DFT-HSE06 run on Zr2N2O (I4/mmm) finished: single-crystal elastic constant C33 = 285.6 GPa, single-crystal elastic constant C44 = 19.94 GPa, isotropic Poisson ratio (VRH) = 0.377, polycrystalline longitudinal elastic wave velocity v_l = 7.158 km s⁻¹, isotropic aggregate V_S = 3.179 km s⁻¹, Debye temperature (elastic) = 410.5 K
LC-ωPBE run on MgLi₂I₄ (#12) finished: theoretical direct gap E_g,dir = 9.189 eV, Hill shear modulus = 8.31 GPa, modulus of elasticity (Hill average) = 21.15 GPa, isotropic Poisson ratio (VRH) = 0.273, polycrystalline longitudinal elastic wave velocity v_l = 2.585 km s⁻¹, isotropic aggregate V_S = 1.444 km s⁻¹